{"formula": "neutral Lu atom interacting with a neutral Bi atom in vacuum", "case": "lowest electronic state found, relative to the separate atoms", "xc": "scalar-relativistic PBE0", "remark": "not checked against measurements; lacks spin-orbit coupling, which matters here", "interaction energy (1.2 Å apart) [eV]": 145.2, "interaction energy (1.3 Å apart) [eV]": 96.98, "interaction energy (1.4 Å apart) [eV]": 65.14, "interaction energy (1.5 Å apart) [eV]": 43.53, "interaction energy (1.6 Å apart) [eV]": 28.99, "interaction energy (1.8 Å apart) [eV]": 12.31}
{"formula": "an isolated pair of neutral Ar and Te atoms", "case": "lowest electronic state found, relative to the separate atoms", "xc": "scalar-relativistic PBE0", "remark": "not checked against measurements", "interaction energy (0.25 Å apart) [eV]": 9710.5, "interaction energy (0.3 Å apart) [eV]": 6445.3, "interaction energy (0.35 Å apart) [eV]": 4351.8, "interaction energy (0.4 Å apart) [eV]": 3058.7, "interaction energy (0.45 Å apart) [eV]": 2226.6, "interaction energy (0.5 Å apart) [eV]": 1672.1}
{"formula": "neutral Nb atom interacting with a neutral Tl atom in vacuum", "case": "lowest electronic state found, relative to the separate atoms", "xc": "scalar-relativistic CCSD(T)", "remark": "not checked against measurements", "interaction energy (1 Å apart) [eV]": 283.1}
{"formula": "an isolated pair of neutral He and Pd atoms", "case": "lowest electronic state found, relative to the separate atoms", "xc": "scalar-relativistic MP2", "remark": "not checked against measurements", "interaction energy (0.3 Å apart) [eV]": 811.7, "interaction energy (0.35 Å apart) [eV]": 562.3, "interaction energy (0.4 Å apart) [eV]": 394.9, "interaction energy (0.45 Å apart) [eV]": 281.6, "interaction energy (0.5 Å apart) [eV]": 204.1, "interaction energy (0.6 Å apart) [eV]": 112.4}
{"formula": "neutral P atom interacting with a neutral Tl atom in vacuum", "case": "lowest electronic state found, relative to the separate atoms", "xc": "scalar-relativistic LDA", "remark": "not checked against measurements; lacks spin-orbit coupling, which matters here", "interaction energy (1.6 Å apart) [eV]": 7.795, "interaction energy (1.8 Å apart) [eV]": 1.508, "interaction energy (2 Å apart) [eV]": -0.929, "interaction energy (2.2 Å apart) [eV]": -1.964, "interaction energy (2.4 Å apart) [eV]": -2.311}
{"formula": "neutral Be atom interacting with a neutral In atom in vacuum", "case": "lowest electronic state found, relative to the separate atoms", "xc": "scalar-relativistic r²SCAN", "remark": "not checked against measurements", "interaction energy (1.5 Å apart) [eV]": 5.748, "interaction energy (1.6 Å apart) [eV]": 3.736, "interaction energy (1.8 Å apart) [eV]": 1.365, "interaction energy (2 Å apart) [eV]": 0.157, "interaction energy (2.2 Å apart) [eV]": -0.538, "interaction energy (2.4 Å apart) [eV]": -0.791}
{"formula": "an isolated pair of neutral Zr and Bi atoms", "case": "lowest electronic state found, relative to the separate atoms", "xc": "scalar-relativistic CCSD(T)", "remark": "not checked against measurements; lacks spin-orbit coupling, which matters here", "interaction energy (2 Å apart) [eV]": 3.950, "interaction energy (2.4 Å apart) [eV]": -1.891}
{"formula": "neutral Be atom interacting with a neutral Ca atom in vacuum", "case": "lowest electronic state found, relative to the separate atoms", "xc": "scalar-relativistic r²SCAN", "remark": "not checked against measurements", "interaction energy (0.7 Å apart) [eV]": 100.4, "interaction energy (0.8 Å apart) [eV]": 65.32, "interaction energy (0.9 Å apart) [eV]": 42.15, "interaction energy (1 Å apart) [eV]": 27.41, "interaction energy (1.1 Å apart) [eV]": 18.25, "interaction energy (1.2 Å apart) [eV]": 12.59}
{"formula": "an isolated pair of neutral Zr and Au atoms", "case": "lowest electronic state found, relative to the separate atoms", "xc": "scalar-relativistic ωB97M-V", "remark": "not checked against measurements", "interaction energy (1.4 Å apart) [eV]": 40.75, "interaction energy (1.5 Å apart) [eV]": 25.83, "interaction energy (1.6 Å apart) [eV]": 16.18, "interaction energy (1.8 Å apart) [eV]": 5.665, "interaction energy (2 Å apart) [eV]": 0.895, "interaction energy (2.2 Å apart) [eV]": -1.239}
{"formula": "neutral N atom interacting with a neutral Ir atom in vacuum", "case": "lowest electronic state found, relative to the separate atoms", "xc": "scalar-relativistic MP2", "remark": "not checked against measurements", "interaction energy (0.6 Å apart) [eV]": 443.7, "interaction energy (0.7 Å apart) [eV]": 243.5}
{"formula": "neutral As atom interacting with a neutral Pb atom in vacuum", "case": "lowest electronic state found, relative to the separate atoms", "xc": "scalar-relativistic CCSD(T)", "remark": "not checked against measurements; lacks spin-orbit coupling, which matters here", "interaction energy (1.8 Å apart) [eV]": 4.526, "interaction energy (2 Å apart) [eV]": 0.063, "interaction energy (2.2 Å apart) [eV]": -1.634}
{"formula": "an isolated pair of neutral Tc and Bi atoms", "case": "lowest electronic state found, relative to the separate atoms", "xc": "scalar-relativistic r²SCAN", "remark": "not checked against measurements; r2SCAN's free Tc atom has a configuration that isn't the lowest in CCSD(T); lacks spin-orbit coupling, which matters here", "interaction energy (1.2 Å apart) [eV]": 133.8, "interaction energy (1.3 Å apart) [eV]": 89.23, "interaction energy (1.4 Å apart) [eV]": 59.44, "interaction energy (1.5 Å apart) [eV]": 39.68, "interaction energy (1.6 Å apart) [eV]": 25.66, "interaction energy (1.8 Å apart) [eV]": 9.591}
{"formula": "neutral Cu atom interacting with a neutral Se atom in vacuum", "case": "lowest electronic state found, relative to the separate atoms", "xc": "scalar-relativistic PBE0", "remark": "not checked against measurements", "interaction energy (2 Å apart) [eV]": -2.418}
{"formula": "neutral Ge atom interacting with a neutral Se atom in vacuum", "case": "lowest electronic state found, relative to the separate atoms", "xc": "scalar-relativistic Hartree-Fock", "remark": "not checked against measurements", "interaction energy (2 Å apart) [eV]": -2.512}
{"formula": "an isolated pair of neutral W and Os atoms", "case": "lowest electronic state found, relative to the separate atoms", "xc": "scalar-relativistic PBE0", "remark": "not checked against measurements; lacks spin-orbit coupling, which matters here", "interaction energy (1.1 Å apart) [eV]": 164.1, "interaction energy (1.2 Å apart) [eV]": 97.45, "interaction energy (1.3 Å apart) [eV]": 56.72, "interaction energy (1.4 Å apart) [eV]": 31.46, "interaction energy (1.5 Å apart) [eV]": 16.08, "interaction energy (1.6 Å apart) [eV]": 6.843}
{"formula": "neutral H atom interacting with a neutral Ru atom in vacuum", "case": "lowest electronic state found, relative to the separate atoms", "xc": "scalar-relativistic r²SCAN", "remark": "not checked against measurements", "interaction energy (1.2 Å apart) [eV]": -0.696, "interaction energy (1.3 Å apart) [eV]": -1.812}
{"formula": "neutral Al atom interacting with a neutral Se atom in vacuum", "case": "lowest electronic state found, relative to the separate atoms", "xc": "scalar-relativistic Hartree-Fock", "remark": "not checked against measurements", "interaction energy (0.2 Å apart) [eV]": 8436.2, "interaction energy (0.25 Å apart) [eV]": 5287.8, "interaction energy (0.3 Å apart) [eV]": 3455.4, "interaction energy (0.35 Å apart) [eV]": 2339.3, "interaction energy (0.4 Å apart) [eV]": 1646.8, "interaction energy (0.45 Å apart) [eV]": 1203.1}
{"formula": "an isolated pair of neutral Ge and Sr atoms", "case": "lowest electronic state found, relative to the separate atoms", "xc": "scalar-relativistic MP2", "remark": "not checked against measurements", "interaction energy (2.6 Å apart) [eV]": -0.864}
{"formula": "an isolated pair of neutral Au and Tl atoms", "case": "lowest electronic state found, relative to the separate atoms", "xc": "scalar-relativistic r²SCAN", "remark": "not checked against measurements", "interaction energy (1 Å apart) [eV]": 391.4, "interaction energy (1.1 Å apart) [eV]": 252.0}
{"formula": "neutral O atom interacting with a neutral Sn atom in vacuum", "case": "lowest electronic state found, relative to the separate atoms", "xc": "scalar-relativistic LDA", "remark": "not checked against measurements", "interaction energy (1.1 Å apart) [eV]": 35.08, "interaction energy (1.2 Å apart) [eV]": 17.79, "interaction energy (1.3 Å apart) [eV]": 6.846, "interaction energy (1.4 Å apart) [eV]": 0.150, "interaction energy (1.5 Å apart) [eV]": -3.775, "interaction energy (1.6 Å apart) [eV]": -5.926}
{"formula": "neutral O atom interacting with a neutral Cu atom in vacuum", "case": "lowest electronic state found, relative to the separate atoms", "xc": "scalar-relativistic PBE0", "remark": "not checked against measurements", "interaction energy (1.5 Å apart) [eV]": -2.036}
{"formula": "an isolated pair of neutral Si and Lu atoms", "case": "lowest electronic state found, relative to the separate atoms", "xc": "scalar-relativistic MP2", "remark": "not checked against measurements", "interaction energy (1.8 Å apart) [eV]": 2.388, "interaction energy (2 Å apart) [eV]": -0.074, "interaction energy (2.2 Å apart) [eV]": -1.288}
{"formula": "neutral Rb atom interacting with a neutral Y atom in vacuum", "case": "lowest electronic state found, relative to the separate atoms", "xc": "scalar-relativistic CCSD(T)", "remark": "not checked against measurements", "interaction energy (1 Å apart) [eV]": 205.9, "interaction energy (1.1 Å apart) [eV]": 141.8, "interaction energy (1.2 Å apart) [eV]": 98.91, "interaction energy (1.3 Å apart) [eV]": 68.83, "interaction energy (1.4 Å apart) [eV]": 48.61, "interaction energy (1.5 Å apart) [eV]": 34.74}
{"formula": "an isolated pair of neutral O and Ge atoms", "case": "lowest electronic state found, relative to the separate atoms", "xc": "scalar-relativistic r²SCAN", "remark": "not checked against measurements", "interaction energy (1 Å apart) [eV]": 30.78, "interaction energy (1.1 Å apart) [eV]": 13.74, "interaction energy (1.2 Å apart) [eV]": 3.691, "interaction energy (1.3 Å apart) [eV]": -2.003, "interaction energy (1.4 Å apart) [eV]": -5.028}
{"formula": "neutral Cl atom interacting with a neutral Co atom in vacuum", "case": "lowest electronic state found, relative to the separate atoms", "xc": "scalar-relativistic MP2", "remark": "not checked against measurements", "interaction energy (0.2 Å apart) [eV]": 8743.4, "interaction energy (0.25 Å apart) [eV]": 5469.7, "interaction energy (0.3 Å apart) [eV]": 3572.3, "interaction energy (0.35 Å apart) [eV]": 2400.3, "interaction energy (0.4 Å apart) [eV]": 1661.5, "interaction energy (0.45 Å apart) [eV]": 1190.3}
{"formula": "neutral V atom interacting with a neutral La atom in vacuum", "case": "lowest electronic state found, relative to the separate atoms", "xc": "scalar-relativistic MP2", "remark": "not checked against measurements", "interaction energy (0.9 Å apart) [eV]": 242.4, "interaction energy (1 Å apart) [eV]": 149.4, "interaction energy (1.1 Å apart) [eV]": 94.35, "interaction energy (1.2 Å apart) [eV]": 60.35, "interaction energy (1.3 Å apart) [eV]": 36.78, "interaction energy (2 Å apart) [eV]": -2.071}
{"formula": "neutral V atom interacting with a neutral Y atom in vacuum", "case": "lowest electronic state found, relative to the separate atoms", "xc": "scalar-relativistic Hartree-Fock", "remark": "not checked against measurements", "interaction energy (2 Å apart) [eV]": 3.328, "interaction energy (2.2 Å apart) [eV]": 1.902}
{"formula": "neutral Sc atom interacting with a neutral Ru atom in vacuum", "case": "lowest electronic state found, relative to the separate atoms", "xc": "scalar-relativistic MP2", "remark": "not checked against measurements; far from CCSD(T), as second order isn't enough", "interaction energy (1.3 Å apart) [eV]": 15.31, "interaction energy (1.4 Å apart) [eV]": 5.222}
{"formula": "an isolated pair of neutral K and Co atoms", "case": "lowest electronic state found, relative to the separate atoms", "xc": "scalar-relativistic CCSD(T)", "remark": "not checked against measurements", "interaction energy (0.5 Å apart) [eV]": 983.0, "interaction energy (0.6 Å apart) [eV]": 531.0, "interaction energy (0.7 Å apart) [eV]": 288.2, "interaction energy (0.8 Å apart) [eV]": 165.2, "interaction energy (0.9 Å apart) [eV]": 99.88, "interaction energy (1 Å apart) [eV]": 62.81}
{"formula": "neutral Mg atom interacting with a neutral Hf atom in vacuum", "case": "lowest electronic state found, relative to the separate atoms", "xc": "scalar-relativistic MP2", "remark": "not checked against measurements; lacks spin-orbit coupling, which matters here", "interaction energy (0.9 Å apart) [eV]": 157.3, "interaction energy (1 Å apart) [eV]": 106.1, "interaction energy (1.1 Å apart) [eV]": 70.89, "interaction energy (1.2 Å apart) [eV]": 47.79, "interaction energy (1.3 Å apart) [eV]": 32.65, "interaction energy (1.4 Å apart) [eV]": 22.43}
{"formula": "neutral I atom interacting with a neutral Pt atom in vacuum", "case": "lowest electronic state found, relative to the separate atoms", "xc": "scalar-relativistic MP2", "remark": "not checked against measurements; lacks spin-orbit coupling, which matters here", "interaction energy (2 Å apart) [eV]": -0.506, "interaction energy (2.2 Å apart) [eV]": -2.365}
{"formula": "neutral Y atom interacting with a neutral I atom in vacuum", "case": "lowest electronic state found, relative to the separate atoms", "xc": "scalar-relativistic LDA", "remark": "not checked against measurements", "interaction energy (1.4 Å apart) [eV]": 57.87, "interaction energy (1.5 Å apart) [eV]": 40.23, "interaction energy (1.6 Å apart) [eV]": 26.98, "interaction energy (1.8 Å apart) [eV]": 10.33, "interaction energy (2 Å apart) [eV]": 1.997, "interaction energy (2.2 Å apart) [eV]": -2.064}